{"compound": "hcp Ru", "space_group": "P63/mmc", "system": "Cu on Ru's site", "method": "r2SCAN meta-GGA", "remark": "the same calculation in PBEsol missed its lab check", "defect relaxation volume [Å3]": -1.3, "formation energy sensitivity to equibiaxial tensile strain in the (001) plane, ∂E_form/∂ε [meV/%]": 49, "strain derivative of the defect formation energy under uniaxial tension along [100] [meV/%]": 18}
{"compound": "α-Al2O3", "system": "Rh substituting for Al, in its lowest form at each charge", "method": "DD-r²SCAN", "remark": "not checked against measurements", "V_rel (q = -1, E_F = VBM) [Å3]": 9.5, "ΔV_rel (q = -1, E_F = E_C) [Å3]": 1.4}
{"compound": "beta-Si3N4", "space_group": "P6_3/m", "system": "interstitial H complexed with B substituting for Si, in its lowest form at each charge", "method": "DD-r²SCAN", "remark": "the pair may not be bound; not checked against measurements", "V_rel (q = -2, E_F = VBM) [Å3]": -0.3, "ΔV_rel (q = -2, E_F = E_C) [Å3]": -4.8, "dE_f/dε_∥ ((001) biaxial strain, tension positive, charge state -2, E_F = E_VBM) [meV/%]": -91, "rate of change of the formation energy with uniaxial-stress tensile strain along [100], q = -2, Fermi energy at the valence band edge, lowest value over orientations [meV/%]": -79, "maximum strain derivative of the defect formation energy over orientations, uniaxial tension along [100], charge state -2, Fermi level at the VBM [meV/%]": 8}
{"compound": "Ti", "space_group": "P6_3/mmc", "system": "Ti vacancy hopping, self-diffusion", "method": "r2SCAN meta-GGA", "defect-induced volume change upon relaxation, lowest-energy state [Å3]": -6.4, "relaxation volume at the saddle point [Å3]": -7.0}
{"compound": "α-Ge", "system": "Co at a substitutional site, in its lowest form at each charge", "method": "HSE06 hybrid DFT", "relaxation volume in charge state 0 [Å3]": -2.2, "lowest (most negative or least positive) strain derivative of the formation energy among defect orientations, (001) biaxial tension, q = 0 [meV/%]": 8, "largest (most positive or least negative) strain derivative of the formation energy among defect orientations, (001) biaxial tension, q = 0 [meV/%]": 22, "minimum ∂E_form/∂ε over orientations, uniaxial tension along [110] with lateral relaxation, charge state 0 [meV/%]": -23, "rate of change of the formation energy with uniaxial-stress tensile strain along [110], q = 0, highest value over orientations [meV/%]": 34}
{"compound": "fcc Al", "system": "Ti at a substitutional site", "method": "DFT (PBEsol)", "remark": "this method missed its lab check", "defect relaxation volume [Å3]": -1.1, "formation energy sensitivity to equibiaxial tensile strain in the (111) plane, ∂E_form/∂ε [meV/%]": 6, "strain derivative of the defect formation energy under uniaxial tension along [100] [meV/%]": 2}
{"compound": "W5Si3", "space_group": "I4/mcm", "system": "off-center C on the W site, the 16k W site", "method": "r2SCAN meta-GGA", "defect relaxation volume (192-site supercell) [Å3]": -0.5, "distance from the point-defect atom to the closest tungsten atom [Å]": 2.06, "off-centre displacement of the C defect atom from its site [Å]": 1.21, "QTAIM charge of the C defect atom [e]": -1.39}
{"compound": "monoclinic ZrO2", "space_group": "P21/c", "system": "As on Zr's site, in its lowest form at each charge", "method": "r2SCAN meta-GGA", "remark": "not checked against measurements", "V_rel (q = -1, E_F = VBM) [Å3]": 7.7, "ΔV_rel (q = -1, E_F = E_C) [Å3]": 7.6, "dE_f/dε_∥ ((001) biaxial strain, tension positive, charge state -1, E_F = E_VBM) [meV/%]": -76, "dE^f/dε under [100] uniaxial tension, charge state -1, E_F = E_V [meV/%]": -92}
{"compound": "monoclinic HfO2", "system": "interstitial Ag, in its lowest form at each charge", "method": "r2SCAN meta-GGA", "remark": "not checked against measurements", "V_rel (q = +2, E_F = VBM) [Å3]": 11.8, "ΔV_rel (q = +2, E_F = E_C) [Å3]": 13.5}
{"compound": "α-quartz SiO2", "space_group": "P3_221", "system": "interstitial H complexed with a missing O atom, in its lowest form at each charge", "method": "HSE06 hybrid DFT", "remark": "not checked against measurements", "V_rel (q = -1, E_F = VBM) [Å3]": -4.8, "ΔV_rel (q = -1, E_F = E_C) [Å3]": -21.6, "dE_f/dε_∥ ((001) biaxial strain, tension positive, charge state -1, E_F = E_VBM) [meV/%]": 11, "rate of change of the formation energy with uniaxial-stress tensile strain along [100], q = -1, Fermi energy at the valence band edge, lowest value over orientations [meV/%]": -4, "maximum strain derivative of the defect formation energy over orientations, uniaxial tension along [100], charge state -1, Fermi level at the VBM [meV/%]": 14}
{"compound": "MnP-type NiSi", "system": "missing Ni atom complexed with Mo substituting for Ni, in the lowest form on its migration path", "method": "DFT (PBEsol)", "remark": "a rival form or path lies close; not checked against measurements", "defect relaxation volume [Å3]": 2.3}
{"compound": "B2 AlNi", "space_group": "Pm-3m", "system": "Sb substituting for Ni", "method": "r2SCAN meta-GGA", "remark": "not checked against measurements", "defect relaxation volume [Å3]": 16.0, "formation energy sensitivity to equibiaxial tensile strain in the (001) plane, ∂E_form/∂ε [meV/%]": -127, "strain derivative of the defect formation energy under uniaxial tension along [100] [meV/%]": -39}
{"compound": "zincite (ZnO)", "system": "Fe substituting for Zn, in its lowest form at each charge", "method": "HSEsol", "remark": "not checked against measurements", "relaxation volume in charge state 0 [Å3]": 1.3, "dE_f/dε for biaxial strain in the (001) plane, tension positive, q = 0 [meV/%]": -19, "minimum ∂E_form/∂ε over orientations, uniaxial tension along [100] with lateral relaxation, charge state 0 [meV/%]": -9, "rate of change of the formation energy with uniaxial-stress tensile strain along [100], q = 0, highest value over orientations [meV/%]": 2}
{"compound": "Au", "space_group": "Fm-3m", "system": "W at a substitutional site", "method": "RPBE", "remark": "the same calculation in PBEsol missed its lab check", "defect relaxation volume [Å3]": -1.8, "formation energy sensitivity to equibiaxial tensile strain in the (111) plane, ∂E_form/∂ε [meV/%]": 8, "strain derivative of the defect formation energy under uniaxial tension along [100] [meV/%]": 1}
{"compound": "NiSi2", "space_group": "Fm-3m", "system": "Si on Ni's site paired with interstitial Ni, lowest such form found", "method": "r2SCAN meta-GGA", "defect relaxation volume (96-site supercell) [Å3]": 25.9, "net atomic charge of antisite Si from Bader analysis [e]": 0.84, "net atomic charge of interstitial Ni from Bader analysis [e]": -1.07}
{"compound": "cubic Y2O3", "space_group": "Ia-3", "system": "F on O's site next to a vacancy of O, in the lowest form on its migration path", "method": "HSE06 hybrid DFT", "remark": "a rival form or path lies close; not checked against measurements", "V_rel (q = +1, E_F = VBM) [Å3]": 2.8, "ΔV_rel (q = +1, E_F = E_C) [Å3]": 7.4}
{"compound": "Mo", "space_group": "Im-3m", "system": "Li on Mo's site", "method": "RPBE", "remark": "the same calculation in PBEsol missed its lab check", "defect relaxation volume [Å3]": -2.7, "formation energy sensitivity to equibiaxial tensile strain in the (110) plane, ∂E_form/∂ε [meV/%]": 46, "strain derivative of the defect formation energy under uniaxial tension along [100] [meV/%]": 21}
{"compound": "4H-SiC", "system": "interstitial O complexed with As substituting for Si, in its lowest form at each charge", "method": "HSE06 hybrid DFT", "remark": "not checked against measurements", "V_rel (q = -1, E_F = VBM) [Å3]": 11.4, "ΔV_rel (q = -1, E_F = E_C) [Å3]": 11.1, "dE_f/dε_∥ ((001) biaxial strain, tension positive, charge state -1, E_F = E_VBM) [meV/%]": -243, "rate of change of the formation energy with uniaxial-stress tensile strain along [100], q = -1, Fermi energy at the valence band edge, lowest value over orientations [meV/%]": -100, "maximum strain derivative of the defect formation energy over orientations, uniaxial tension along [100], charge state -1, Fermi level at the VBM [meV/%]": -88}
{"compound": "c-Si", "system": "interstitial H complexed with C at a substitutional site, in its lowest form at each charge", "method": "HSE06 hybrid DFT", "V_rel (q = -1, E_F = VBM) [Å3]": -12.1, "ΔV_rel (q = -1, E_F = E_C) [Å3]": -9.3, "dE_f/dε_∥ ((001) biaxial strain, tension positive, charge state -1, E_F = E_VBM) [meV/%]": 93, "rate of change of the formation energy with uniaxial-stress tensile strain along [110], q = -1, Fermi energy at the valence band edge, lowest value over orientations [meV/%]": -30, "maximum strain derivative of the defect formation energy over orientations, uniaxial tension along [110], charge state -1, Fermi level at the VBM [meV/%]": 118}
{"compound": "ZrHfO4", "space_group": "Pc", "system": "Fe substituting for Hf, an ordered alloy, in its lowest form at each charge", "method": "HSE06 hybrid DFT", "remark": "not checked against measurements", "V_rel (q = -2, E_F = VBM) [Å3]": 3.6, "ΔV_rel (q = -2, E_F = E_C) [Å3]": 0.1}
{"compound": "hexagonal GaN", "system": "P substituting for Ga, in its lowest form at each charge", "method": "HSE06 hybrid DFT", "remark": "not checked against measurements", "V_rel (q = +2, E_F = VBM) [Å3]": -5.2, "ΔV_rel (q = +2, E_F = E_C) [Å3]": 7.0, "dE_f/dε_∥ ((001) biaxial strain, tension positive, charge state +2, E_F = E_VBM) [meV/%]": 50, "dE^f/dε under [100] uniaxial tension, charge state +2, E_F = E_V [meV/%]": 17}
{"compound": "RuSi", "space_group": "Pm-3m", "system": "off-center H on Ru's site", "method": "r2SCAN meta-GGA", "defect relaxation volume (216-site supercell) [Å3]": -3.1, "distance from the point-defect atom to the closest ruthenium atom [Å]": 1.63, "off-centre displacement of the H defect atom from its site [Å]": 1.23, "QTAIM charge of the H defect atom [e]": -0.28}
{"compound": "ZnGaInO4", "space_group": "P2/m", "system": "Ag substituting for Ga, with its cations ordered, in its lowest form at each charge", "method": "DD-r²SCAN", "remark": "not checked against measurements", "relaxation volume in charge state 0 [Å3]": 6.5, "dE_f/dε for biaxial strain in the (001) plane, tension positive, q = 0 [meV/%]": -171, "dE_f/dε (uniaxial stress ∥ [100], tensile ε > 0, q = 0) [meV/%]": -46}
{"compound": "Ag", "space_group": "Fm-3m", "system": "interstitial B", "method": "r2SCAN meta-GGA", "defect relaxation volume (216-site supercell) [Å3]": 11.3, "distance from the point-defect atom to the closest silver atom [Å]": 2.18, "QTAIM charge of the B defect atom [e]": -0.02}